Simulation summary

At the PBEsol level, the (110) facet of AlCo₂Ta (space group P4/mmm) (3.9 Å film) shows a surface energy σ of 2.4 J/m^2.

According to vdW-DF-C09, the (110) surface of zinc-blende BP (space group F-43m) (20.9 Å film) (remark: doubtful: it includes the strain energy of another functional's geometry) has a surface energy σ of 2.4 J/m^2.

At the PBE level, the (010) facet of MnP-type GePd (space group Pnma) (7.2 Å film) shows a surface energy σ of 1.1 J/m^2.

At the MACE-MPA-0 (machine-learned potential) level, the (112̄0) facet of ordered GaAs₀.₈Sb₀.₂ (space group R3m) (8.1 Å film) shows a surface energy σ of 0.5 J/m^2.

At the PET-OMat-S (machine-learned potential) level, the (100) surface of HfZrAl6 (space group I4mm) (9.9 Å film) shows a surface energy σ of 1.6 J/m^2.

According to PBEsol, the (10-11) surface of 3R-CaSi2 (space group R-3m) (19.4 Å film) has a surface energy σ of 1.0 J/m^2.

According to PBE, the (112̄0) facet of WC-type SZr (space group P6̄m2) (3.5 Å film) has a surface energy σ of 1.3 J/m^2.

According to SCAN, the (112̄0) facet of ordered Sc₀.₇₅Al₀.₂₅N (space group R3̄m) (6.3 Å film) (remark: doubtful: it includes the strain energy of another functional's geometry) has a surface energy σ of 2.6 J/m^2.

At the vdW-DF level, the (112̄0) facet of AgAu (space group R3̄m) (8.6 Å film) shows a surface energy σ of 1.0 J/m^2.

According to PBEsol, the (010) surface of Tl3AsSe2S (space group Cm) (9.6 Å film) has a surface energy σ of 0.3 J/m^2.

According to MACE-MPA-0 (machine-learned potential), the (010) facet of orthorhombic LaO₄Ta (7.5 Å film) has a surface energy σ of 0.7 J/m^2.

According to PBE, the (010) surface of CoNiSi2 (space group Pmc21) (17.5 Å film) has a surface energy σ of 2.9 J/m^2.

According to LDA, the (100) surface of WAl2 (space group Cmmm) (7.3 Å film) has a surface energy σ of 2.0 J/m^2.

At the PBEsol level, the (010) surface of Ga3AlN4 (space group Cm) (7.9 Å film) shows a surface energy σ of 2.0 J/m^2.

According to PET-OMat-S+D3(BJ) (machine-learned potential), the (110) facet of thortveitite-type O₇Sc₂Si₂ (10.1 Å film) has a surface energy σ of 1.1 J/m^2.

At the PBEsol level, the (010) facet of Co₂CrO₆Pd₃ (space group C2/m) (4.3 Å film) shows a surface energy σ of 1.6 J/m^2.

At the PBEsol level, the (112̄0) facet of LiSbZn (space group P6₃mc) (8.7 Å film) (remark: doubtful: it includes the strain energy of another functional's geometry) shows a surface energy σ of 0.6 J/m^2.

At the r²SCAN level, the (110) facet of Li (space group Im3̄m) (4.9 Å film) shows a surface energy σ of 0.5 J/m^2.

At the PBE level, the (100) facet of CuNi₂Sn (space group Ama2) (8.5 Å film) (remark: doubtful: it includes the strain energy of another functional's geometry) shows a surface energy σ of 1.1 J/m^2.

At the PET-MAD-S 1.6+D3(BJ) (machine-learned potential) level, the (112̄0) facet of ordered GaP₀.₅As₀.₅ (space group P3m1) (7.8 Å film) shows a surface energy σ of 0.8 J/m^2.

When Fe (Im-3m) is measured, the mean surface energy is 1.95 J/m² (in ultra high vacuum or helium). According to r²SCAN, the (110) facet of alpha-Fe (5.9 Å film) has a surface energy σ of 2.5 J/m^2.

At the PBEsol level, the (010) facet of ordered RuP₀.₅As₀.₅ (space group Pmn2₁) (5.6 Å film) shows a surface energy σ of 2.1 J/m^2.

According to r²SCAN, the (112̄0) facet of MoP (space group P6₃/mmc) (4.8 Å film) (remark: doubtful: it includes the strain energy of another functional's geometry) has a surface energy σ of 2.2 J/m^2.

According to PBEsol, the (10-10) surface of ZrN (space group P63/mmc) (11.0 Å film) has a surface energy σ of 1.8 J/m^2.

At the PBEsol level, the (110) facet of rocksalt BiSc (6.3 Å film) shows a surface energy σ of 1.1 J/m^2.

At the PET-OMat-S (machine-learned potential) level, the (110) facet of Heusler MnNi₂Sn (space group Fm3̄m) (4.2 Å film) shows a surface energy σ of 1.2 J/m^2.

At the PBE level, the (111) surface of L12 ZrIr3 (space group Pm-3m) (6.9 Å film) shows a surface energy σ of 2.4 J/m^2.

At the PBE level, the (11-20) surface of Lu2PBi (space group R-3m) (6.0 Å film) (remark: doubtful: it includes the strain energy of another functional's geometry) shows a surface energy σ of 1.1 J/m^2.

At the PBEsol level, the (010) facet of AlAs₃Ga₂ (space group Imm2) (6.0 Å film) shows a surface energy σ of 0.7 J/m^2.

At the PBEsol level, the (0001) facet of Fe₆Ge₄Li (space group R3̄m) (12.7 Å film) shows a surface energy σ of 1.7 J/m^2.

At the PBE level, the (112̄0) facet of BrCrLiP (space group P3m1) (5.3 Å film) (remark: doubtful: it includes the strain energy of another functional's geometry) shows a surface energy σ of 0.6 J/m^2.

At the PBEsol level, the (100) facet of As₂Nb (space group C2/m) (8.1 Å film) (remark: doubtful: it includes the strain energy of another functional's geometry) shows a surface energy σ of 1.6 J/m^2.